Computed values

DFT (r2SCAN) gives Hf at the Si position in zinc-blende GeSi (ordered cell, neutral defect) a Hf off-centering distance d_off of 0.00 Å.

DFT (r2SCAN) gives Hf at the B position in c-boron phosphide (q = +1, with off-site relaxation of the hafnium atom) a Hf off-centering distance d_off of 0.88 Å.